Simulation summary

crystal & symmetry & case & functional & result \\
\hline
Bi$_{0.5}$Sc$_{0.5}$VO$_4$ & I4$_1$/amd & random solid solution & r²SCAN & average first-neighbour Sc–O interatomic distance 2.29 Å; average first-neighbour Bi–O interatomic distance 2.42 Å \\
Bi$_{0.067}$In$_{0.933}$N & P6$_3$mc & random solid solution & r²SCAN & average first-neighbour In–N interatomic distance 2.17 Å; average first-neighbour Bi–N interatomic distance 2.33 Å \\
Y0.5La0.5B4 & P4/mbm & random alloy & r²SCAN & average first-neighbour Y–B interatomic distance 2.86 Å; average first-neighbour La–B interatomic distance 2.88 Å \\
Sc$_{0.375}$La$_{0.625}$VO$_4$ & I4$_1$/amd & random solid solution & r²SCAN & average first-neighbour La–O interatomic distance 2.49 Å; average first-neighbour Sc–O interatomic distance 2.32 Å \\